* InSCl in Pmmn: r2SCAN ε∞ (r2SCAN) 4.97
* CsBOS in R3m: r2SCAN ε∞ (r2SCAN) 2.86
* SrCaSn2O6 in R3: r2SCAN ε∞ (r2SCAN) 3.56
* cubic SrSnO3: r2SCAN ε∞ (r2SCAN) 3.86
* As2Te2Se in R-3m: r2SCAN ε∞ (r2SCAN) 32.90
* Ca2H3Br in R-3m: r2SCAN ε∞ (r2SCAN) 4.52
* CaGaSnN3 in R3m: r2SCAN ε∞ (r2SCAN) 6.36
* ScOI in P4/nmm: r2SCAN ε∞ (r2SCAN) 5.36
* TlInCl2 in Fm-3m: r2SCAN ε∞ (r2SCAN) 5.82
* BaPbW2O8 in P2: r2SCAN ε∞ (r2SCAN) 4.18
* NaAlSe2 in Pna21: r2SCAN ε∞ (r2SCAN) 4.24
* RbBiW2O8 in C2/c: r2SCAN ε∞ (r2SCAN) 4.92